DFT results

(100)-oriented orthorhombic Hf0.5Zr0.5O2 on amorphous SiO2, Hf atom (bonded to 5 O at 1.94 to 2.16 Å; 2.3 Å from the defect's centre; 1.1 Å into the orthorhombic Hf0.5Zr0.5O2 from the interface) at an O vacancy (charge 0; 0.6 Å into the amorphous SiO2 from the interface) in a stack | PBEsol ΔSCF on HSE06 geometries (remark: atoms' shifts narrowly missed their lab check; one small model of the interface; the alloy is an ordered stand-in; includes a wider rearrangement of the stack; the frozen core made Hf's shifts 21% too large in test molecules) | Hf 4f core-level binding-energy shift relative to the mean line inside the defect-free orthorhombic Hf0.5Zr0.5O2 0.10 eV | ground-state part of the Hf 4f core-level binding-energy shift vs. the average line in pristine orthorhombic Hf0.5Zr0.5O2 -0.15 eV | screening part of the Hf 4f XPS chemical shift, measured from the mean line position within the orthorhombic Hf0.5Zr0.5O2 with the defect absent 0.25 eV